Computed values

Formula  Symmetry  System  Method  Result
cubic ZrNbF6  Fm-3m  under biaxial strain of +1% in the (111) plane, other dimensions fixed  PW91  DOS within ~0.2 eV of EF 1.101 states/eV per atom; strain energy 2.442 meV per atom; avg. in-plane stress (+ = tension) 1.816 GPa
rhombohedral In2CoNiBi2  R3m  under uniaxial strain of +2.25% in the [0001] direction  DFT-LDA  DOS within ~0.2 eV of EF 0.703 states/eV per atom
rhombohedral AsGaSe2Te  R3m  -  DFT (PBEsol)  DOS within ~0.2 eV of EF 0.142 states/eV per atom
TiN  -  same cell size and shape as HfN  DFT (PBE)  DOS within ~0.2 eV of EF 0.581 states/eV per atom; average Fermi velocity 5.499 10⁵ m/s